DFT results

Hf2Ti3C5 (space group R-3m), +0.5% biaxial strain in the (0001) plane | PET-MAD-S 1.6 (machine-learned potential) | cell volume per atom 11.2 A^3/atom
FeGe2 (space group Fmmm) | SevenNet-0 (machine-learned potential) | cell volume per atom 14.5 A^3/atom
tetragonal Hg1 Pb2 (space group I4/mcm) | GGA-PBE | cell volume per atom 29.9 A^3/atom
rhombohedral Br2 Cd1 P2 Y2 (space group R3m), -1.5% biaxial strain parallel to (0001) | GGA-PBE | cell volume per atom 29.5 A^3/atom